Calculated properties

[rev-vdW-DF2] AlH2(Me-amd) adsorbed on Al-terminated NiAl(100), Me-amd: N,N'-dimethylacetamidinate: shortest bond from adsorbate Al to surface Al = 2.63 angstrom, d(N_ads–Al_surf), shortest = 1.99 angstrom, d(C_ads–Al_surf), shortest = 2.12 angstrom, d(H_ads–Al_surf), shortest = 1.71 angstrom, internal Al-N bond length of the adsorbate = 2.01 angstrom, longest C-N bond length in the adsorbate = 1.54 angstrom